Relaxed structures from a DFT study of the gas-phase ligand exchange HfH2I2 + BH3 → HfH3I + BH2I

They can include metastable forms and fragments. Learned potentials proposed many of the starting structures.

The reactants' complex (1 B, 5 H, 1 Hf and 2 I atoms, singlet), relaxed in ωB97X-D3(BJ):
9
pbc="F F F"
Hf -0.64 -0.129 0.63
H 0.345 -0.875 -1.059
H -1.813 1.245 0.414
I -2.153 -2.291 0.32
I 0.14 0.126 3.156
B 0.946 0.222 -0.957
H 0.017 1.074 -0.937
H 1.777 0.402 -1.787
H 1.382 0.225 0.219
